Computed values

crystal, space group, case, method, remark, result
OH-terminated α-cristobalite SiO₂(101) with 4.9 single Si-OH groups per nm², -, "band of the twist of CH2 bonded to C and Si (mixed with the rock of CH3 bonded to C; the lower in wavenumber of 2 such; one mode per cell) at the reacting site after the step O-H* + Si(nPr)(OMe)3 → O-Si(nPr)(OMe)2* + MeOH, 1.6 nm² cell", rev-vdW-DF2, such values missed their lab check in r2SCAN+rVV10; the product may have lower forms, harmonic frequency 988 cm^-1
Cl-covered Si(001)-2×1, -, "band of the Ge-Cl stretch of Cl bonded to Ge (one mode per cell) at the reacting site before the step H(g) + Cl* → HCl(g) (at a surface Ge atom next to Si), 2.4 nm² cell", PBEsol, -, harmonic frequency 392 cm^-1
"hydroxylated α-Al2O3(0001), with 15.3 bridging OH per nm²", -, "band of the bend of OH bonded to two Al (mixed with the rock of CH3 bonded to Si; the 3rd highest in wavenumber of 3 such; 2 modes per cell) at the reacting site after the step O-H* + SiMe3Cl → O-SiMe3* + HCl, 1.4 nm² cell", PBEsol, such values missed their lab check in r2SCAN+rVV10; the product may have lower forms, intensity-weighted band centre (harmonic) 778 cm^-1
monoclinic HfO₂, -, "oxygen-site vacancy complexed with an interstitial hydrogen atom, charge -2, at a 4-fold site of O, C1 symmetry, local vibrational mode: the 2nd highest of 3", PBEsol at r2SCAN's lattice, -, harmonic vibrational frequency 1196 cm^-1
bixbyite In2O3, Ia-3, "N on O's site next to Si on In's site, charge 0, C1 symmetry, local vibrational mode: the highest of 7 found about its light atoms, shared by the defect's Si and N", PBEsol at r2SCAN's lattice, "its lab check passed, but had no case like this; the structure may be metastable in r2SCAN", harmonic vibrational frequency 842 cm^-1
4H-SiC, P63mc, "C on Si's site next to interstitial H, 4H polytype, charge 0, Cs symmetry, local vibrational mode: the 3rd highest of 5, a bend or wag of H across its bond to C", HSE06 at r2SCAN's lattice, -, harmonic vibrational frequency 1012 cm^-1
"AlN(10-10), with one NH2 on each top Al and one H on each top N", -, "band of the antisymmetric Al-N stretch of NH bonded to three Al (mixed with the skeletal bend at NH bonded to three Al; one mode per cell) at the reacting site after the step N-H* + HfCl4 → N-HfCl3* + HCl, 0.9 nm² cell", rev-vdW-DF2, "the product may have lower forms; less sure, as it couples to atoms that were held", harmonic frequency 685 cm^-1
clean Si0.5Ge0.5(001)-2×1, -, "band of the Si-H stretch of SiH bonded to Ge and two Si (one mode per cell) at the reacting site after the step AsH3(g) → AsH2* + H* (at the two atoms of one dimer (bare Si and bare Si)), 2.5 nm² cell", r2SCAN+rVV10, the product may have lower forms, harmonic frequency 2161 cm^-1; anharmonic frequency (Morse estimate) 2081 cm^-1; harmonic vibrational frequency upon H-to-D isotopic substitution 1555 cm^-1
amorphous Si₃N₄ surface carrying 4.3 × 10¹⁴ NH₂/cm² and 4.3 × 10¹⁴ NH/cm², -, "band of the bend of NH bonded to two Si (the 3rd highest in wavenumber of 3 such; one mode per cell), 1.2 nm² cell", PBEsol, "such values missed their lab check in r2SCAN+rVV10; one small patch, and a learned potential made the glass", harmonic frequency 950 cm^-1